Relaxed structures from a DFT study of an O vacancy holding one H in amorphous SnO2

They can include metastable forms and reference structures, such as a clean host or a free molecule. Learned potentials proposed many of the starting structures, and made any amorphous part.

A periodic cell (HO103Sn52, charge +1), relaxed in HSE06:
156
Lattice="12.7129 0 0 0 12.7129 0 0 0 12.7129" pbc="T T T"
O 3.133 4.993 0.127
O 11.114 7.028 0.173
O 11.065 11.954 0.159
O 3.403 8.298 0.341
O 11.155 2.259 0.37
Sn 9.848 0.815 0.543
Sn 0.985 5.228 0.524
O 8.69 8.497 0.488
O 0.379 8.666 0.707
Sn 12.358 10.604 0.832
O 8.374 11.706 0.758
O 8.031 1.723 0.923
Sn 3.545 3.068 0.866
O 3.734 11.093 0.879
O 1.502 3.328 0.997
O 5.936 9.702 0.987
Sn 7.763 3.616 1.296
O 5.45 3.385 1.527
O 6.515 6.669 1.452
Sn 2.242 12.269 1.544
O 0.614 0.58 1.649
Sn 12.577 2.42 1.677
Sn 10.157 8.055 1.773
Sn 2.011 8.66 1.815
O 9.367 6.151 1.908
O 1.829 6.514 1.925
O 12.243 4.562 2.012
O 3.285 1.444 2.17
O 1.216 10.565 2.166
O 11.011 9.898 2.263
O 9.514 3.525 2.464
Sn 4.886 10.629 2.518
O 9.842 0.473 2.563
O 5.967 12.277 2.575
Sn 7.897 12.398 2.551
O 7.16 4.554 2.984
Sn 7.688 6.594 3.05
O 3.59 9.087 3.033
O 8.575 8.433 3.142
O 3.407 4.374 3.231
Sn 10.654 5.168 3.18
O 11.377 7.094 3.258
O 3.318 11.824 3.316
O 11.943 2.127 3.489
Sn 5.332 3.94 3.5
Sn 2.267 5.884 3.748
O 1.299 8.223 3.717
O 8.717 10.976 3.843
O 7.825 1.115 3.908
Sn 9.615 2.21 3.936
Sn 3.751 0.835 4.105
Sn 10.755 10.906 4.073
O 12.371 11.945 4.207
O 5.228 2.153 4.341
O 5.775 10.116 4.263
O 9.052 5.957 4.449
O 6.53 7.523 4.44
Sn 7.603 9.391 4.643
O 10.657 3.908 4.808
O 0.644 5.751 4.769
Sn 12.474 7.57 4.911
Sn 2.743 8.882 4.943
Sn 12.632 1.015 5.001
O 3.514 6.972 4.956
O 1.984 1.325 5.059
O 11.367 9.25 5.123
O 10.546 1.17 5.303
O 5.634 4.783 5.286
O 8.018 2.905 5.434
Sn 6.753 1.242 5.605
O 5.105 12.695 5.595
O 3.205 10.523 5.779
Sn 5.401 6.715 5.923
H 3.641 3.111 6.035
O 8.874 8.547 5.961
O 10.196 11.241 6.127
O 0.055 2.755 6.218
O 1.18 8.494 6.229
Sn 5.103 10.715 6.192
Sn 9.12 6.58 6.333
O 11.241 6.709 6.361
O 7.094 10.563 6.379
Sn 2.052 2.939 6.607
O 8.098 0.232 6.738
O 7.2 6.176 6.72
O 5.194 8.582 6.67
Sn 11.024 3.723 6.772
Sn 7.267 4.159 6.755
Sn 10.395 9.448 6.942
O 12.216 0.241 7.036
Sn 10.122 0.349 7.025
O 6.119 2.389 7.142
O 9.302 4.736 7.112
O 1.786 4.776 7.226
O 4.529 5.907 7.6
O 10.013 2.264 7.771
O 11.853 8.87 8.122
Sn 7.851 11.35 8.134
O 1.935 1.812 8.222
Sn 2.594 6.207 8.19
O 3.057 8.209 8.201
Sn 1.2 9.096 8.232
O 4.59 10.701 8.22
O 9.543 7.354 8.259
O 11.834 4.698 8.385
Sn 11.563 6.765 8.403
O 9.229 9.918 8.461
O 1.483 11.071 8.514
O 0.824 7.037 8.594
O 6.855 4.255 8.719
Sn 4.997 8.704 8.748
Sn 0.422 0.478 8.763
O 9.582 12.526 8.878
O 6.795 9.747 9.025
O 6.613 12.635 8.958
Sn 6.097 2.188 9.134
O 6.37 7.219 9.088
Sn 5.436 5.408 9.495
O 4.454 0.985 9.551
O 11.819 1.844 9.628
O 4.592 3.465 9.673
Sn 8.139 8.348 9.65
Sn 9.641 1.919 9.794
Sn 5.029 11.83 9.837
O 3.465 5.897 9.946
O 12.181 11.754 9.951
Sn 2.904 2.184 10.182
O 7.741 2.174 10.152
Sn 12.306 3.699 10.191
O 1.676 0.481 10.322
O 1.052 9.14 10.344
O 1.519 3.603 10.378
O 11.42 6.784 10.374
O 10.251 3.831 10.493
Sn 1.45 11.151 10.585
O 4.296 8.434 10.695
O 3.46 11.005 10.799
O 8.708 6.74 10.891
O 8.857 10.318 10.91
Sn 10.519 11.392 10.943
O 9.698 0.57 11.272
O 6.918 8.536 11.4
O 5.582 5.947 11.507
O 5.957 11.08 11.459
Sn 12.541 8.004 11.578
Sn 10.218 5.575 11.687
Sn 3.556 6.68 11.784
O 11.493 9.737 11.794
O 1.387 6.677 11.861
O 3.553 1.935 12.026
O 12.15 4.7 11.95
Sn 4.495 9.835 12.165
Sn 7.285 6.814 12.389
Sn 7.625 10.114 12.51
O 1.208 11.395 12.509
O 8.338 4.875 12.569
